Calculations on a (001) slab of Mg3PtPd (~9 Å thick ({110} of the parent tetragonal lattice), outermost Mg replaced by Li) with PBEsol yield a density of states within about 0.2 eV of the Fermi level of 0.359 states/eV per atom.

With PBEsol+SOC, we obtain for NdIrP (I4_1md) a density of states within about 0.2 eV of the Fermi level of 1.995 states/eV per atom, a largest spin moment on one atom of 2.897 μB and a largest orbital moment on one atom, in size of 1.973 μB.

Calculations on a (10-11)-oriented Ta6Ni7 surface (R-3m) (film 4.1 angstroms in thickness) with HISS yield a density of states within about 0.2 eV of the Fermi level of 0.739 states/eV per atom.

With PBEsol, we obtain for a (11-20)-oriented La2Zr3Zn2 surface (R3m) (film 12.7 angstroms in thickness) a density of states within about 0.2 eV of the Fermi level of 1.088 states/eV per atom.

With r²SCAN+SOC, we obtain for a (10-10)-oriented YbZnSn surface (P6_3mc) (film 8.0 angstroms in thickness) (remark: doubtful) a density of states within about 0.2 eV of the Fermi level of 3.556 states/eV per atom.

Calculations on a (11-20)-oriented ScPd2Ga surface (P6_3/mmc) (film 10.6 angstroms in thickness) with PBEsol yield a density of states within about 0.2 eV of the Fermi level of 0.599 states/eV per atom.

Calculations on a (110) slab of MnCoPtGa (approximately 8 Å thick, with Fe on the outermost Co sites) with PBEsol yield a density of states within about 0.2 eV of the Fermi level of 0.834 states/eV per atom, a spin polarisation near the Fermi level of -36.28 % and a largest spin moment on one atom of 3.658 μB.

With r²SCAN+D3(BJ)-ATM, we obtain for the (110) surface of MgZrPd2 (Fm-3m) (9.2 Å film) (remark: doubtful) a density of states within about 0.2 eV of the Fermi level of 0.653 states/eV per atom.

With PBEsol, we obtain for the (100) surface of TiPt2Cu (I4/mmm) (3.9 Å film) a density of states within about 0.2 eV of the Fermi level of 0.946 states/eV per atom.

Calculations on a (11-20)-oriented MAX-phase Ti2GaC surface (film 4.6 angstroms in thickness) with r2SCAN yield a density of states within about 0.2 eV of the Fermi level of 0.676 states/eV per atom.

Calculations on a (110) slab of LaSb (approximately 15 Å thick, with Y on the outermost La sites) with r2SCAN yield a density of states within about 0.2 eV of the Fermi level of 0.394 states/eV per atom.

With PBEsol, we obtain for a (110)-oriented Li4IrO5 surface (I4/m) (film 9.4 angstroms in thickness) a density of states within about 0.2 eV of the Fermi level of 0.574 states/eV per atom.

With PBEsol, we obtain for a (100)-oriented Pt5NiGeSi2 surface (I-4m2) (film 3.9 angstroms in thickness) a density of states within about 0.2 eV of the Fermi level of 0.437 states/eV per atom.

Calculations on a (110) slab of RhPt2Ni2Al5 (~8 Å thick, indexed on the ordered crystal's axes) with r2SCAN yield a density of states within about 0.2 eV of the Fermi level of 0.393 states/eV per atom.

With PBEsol, we obtain for PdAu3Sn6 (P3m1) a density of states within about 0.2 eV of the Fermi level of 0.422 states/eV per atom, a shear modulus (Hill average) of 19.46 GPa, a Young's modulus (Hill average) of 54.27 GPa, an elastic constant C11 of 110.2 GPa, an elastic constant C12 of 77.38 GPa and an elastic constant C13 of 68.95 GPa.

With SOGGA, we obtain for a (100)-oriented Sr2Pt2Al3 surface (C2/m) (film 14.6 angstroms in thickness) a density of states within about 0.2 eV of the Fermi level of 0.515 states/eV per atom.

Calculations on TiNbWAl (P4mm) with r2SCAN yield a density of states within about 0.2 eV of the Fermi level of 0.528 states/eV per atom and a mean Fermi velocity of 2.745 10⁵ m/s.

Calculations on a (001)-oriented MgAuAg3 surface (Cmcm) (film 8.1 angstroms in thickness) with HSE06 yield a density of states within about 0.2 eV of the Fermi level of 0.314 states/eV per atom.

With LDA, we obtain for K2VBr6 (Fm-3m) a density of states within about 0.2 eV of the Fermi level of 0.694 states/eV per atom, a spin polarisation near the Fermi level of 100 % and a largest spin moment on one atom of 1.029 μB.

With r2SCAN, we obtain for the (100) surface of TiAl5 (C2/m) (11.7 Å film) a density of states within about 0.2 eV of the Fermi level of 0.657 states/eV per atom.

With HSE06, we obtain for a (110)-oriented Au4Si surface (C222_1) (film 14.0 angstroms in thickness) (remark: doubtful) a density of states within about 0.2 eV of the Fermi level of 0.132 states/eV per atom.

Calculations on a (001)-oriented Ru5PdGa6 surface (Immm) (film 12.7 angstroms in thickness) with PBEsol yield a density of states within about 0.2 eV of the Fermi level of 0.910 states/eV per atom.

With HSEsol, we obtain for Co2Pd2Ni (I4mm) a density of states within about 0.2 eV of the Fermi level of 0.357 states/eV per atom, a spin polarisation near the Fermi level of -29.46 % and a largest spin moment on one atom of 2.268 μB.

Calculations on a (001)-oriented MgScZn3 surface (Cmcm) (film 6.5 angstroms in thickness) with r2SCAN (remark: doubtful) yield a density of states within about 0.2 eV of the Fermi level of 0.689 states/eV per atom.

With r2SCAN, we obtain for a (11-20)-oriented TiTaW surface (P3m1) (film 6.8 angstroms in thickness) a density of states within about 0.2 eV of the Fermi level of 1.213 states/eV per atom.

Calculations on a (11-20)-oriented Hf4AlC2Te surface (P-6m2) (film 8.4 angstroms in thickness) with PBEsol yield a density of states within about 0.2 eV of the Fermi level of 0.610 states/eV per atom.

With r²SCAN+SOC, we obtain for a (100)-oriented Hf2Nb3C2N3 surface (C2/m) (film 13.8 angstroms in thickness) a density of states within about 0.2 eV of the Fermi level of 0.433 states/eV per atom.

With HSE06, we obtain for MgZn6Ga2 (Immm) a density of states within about 0.2 eV of the Fermi level of 0.275 states/eV per atom.

With r2SCAN, we obtain for a (110)-oriented ScRu2Bi surface (Fm-3m) (film 9.1 angstroms in thickness) (remark: doubtful) a density of states within about 0.2 eV of the Fermi level of 0.570 states/eV per atom.

Calculations on a (001) slab of HfTi2VO8 (~10 Å thick, indexed on the ordered crystal's axes) with r2SCAN yield a density of states within about 0.2 eV of the Fermi level of 0.118 states/eV per atom, a spin polarisation near the Fermi level of 94.54 % and a largest spin moment on one atom of 0.943 μB.

Calculations on a (010) film of AuAsTe (about 8 Å thick (on the ordered crystal's own axes), with P for the outermost As) with HSE06 yield a density of states within about 0.2 eV of the Fermi level of 0.276 states/eV per atom.

Calculations on the (101) surface of Ta5Mo4 (I4/mmm) (12.1 Å film) with HSE12 yield a density of states within about 0.2 eV of the Fermi level of 0.557 states/eV per atom.